{"formula": "the reaction (CH3)3CNH2* → CH3C(CH2)(CH3)NH2* + H* on Rh(111)", "xc": "RPBE//rev-vdW-DF2", "activation barrier from the adsorbed reactant [eV]": 0.92, "energy of the transition state relative to the gas-phase reactant [eV]": 0.60}
{"formula": "decomposition of adsorbed Al(CH₃)Cl to adsorbed AlCl and adsorbed CH₃ on the Mo(110) surface", "xc": "optB88-vdW//rev-vdW-DF2", "remark": "the same calculation in rev-vdW-DF2 missed its lab check; a pose with a barely broken bond is lower", "activation barrier from the adsorbed reactant [eV]": 0.31}
{"formula": "CCCCC* → CCCC* + C* on Co/Si-terminated CoSi(100)", "xc": "optB88-vdW//rev-vdW-DF2", "remark": "the same calculation in rev-vdW-DF2 missed its lab check; the saddle has no imaginary mode on a rigid slab; the barrier may be too low, as DFT didn't follow the whole path", "activation barrier from the adsorbed reactant [eV]": 1.54}
{"formula": "decomposition of surface-bound Ni(CH₂CHCH) to Ni* and CH₂CHCH* on Si-terminated NiSi₂ (111)", "xc": "rev-vdW-DF2", "remark": "this method missed its lab check; the saddle is mainly another motion than the bond's breaking", "activation barrier from the adsorbed reactant [eV]": 0.64}